Calculated properties

We ran RPBE//r2SCAN+rVV10 on the reaction Ni* + CO(g) → Ni(CO)(g) at the added Ni atom (originally bonded to 3 Ni) on Ni(111) with an adatom (periodic surface cell, 1.30 nm² in area) (remark: not checked against measurements) and found that its energy change of the overall reaction per etched atom is 0.80 eV.
When the reaction Sn* + 4 F* + 2 HCOOH(g) → Sn vacancy + SnF2(HCOO)2(g) + 2 HF(g) at a top Sn atom (originally bonded to 6 F) on (001) surface of SnF4 (periodic surface cell, 1.65 nm² in area) is calculated with RPBE//r2SCAN+rVV10 (remark: r2SCAN+rVV10 missed its lab check on which materials etch), the energy change of the overall reaction per etched atom is 1.36 eV.